Within r²SCAN on HSE06 geometries, the nitrogen–antimony complex (Nᵢ–Sb_Si) in Si (charge +1, spin 1/2, about Cs symmetry, nucleus: Si with 4 Si at 2.36 to 2.37 Å, 9.54 Å from the atom with the most spin) (remark: sensitive to the k-mesh) is found to have a net spin on the atom (in its Voronoi cell) of 0.011 electrons.

The fluorine–fluorine complex (Fᵢ–F_C) in 4H-SiC (P6₃mc, hexagonal) (4H polytype, charge +1, spin 1/2, on the quasi-cubic site of C, about C1 symmetry, nucleus: Si with 1 F at 1.76 Å and 3 C at 1.83 to 1.85 Å, 3.51 Å from the atom with the most spin) was studied in PBEsol on HSE06 geometries (remark: probably depends on the cell's size), where its net spin on the atom (in its Voronoi cell) equals 0.044 electrons.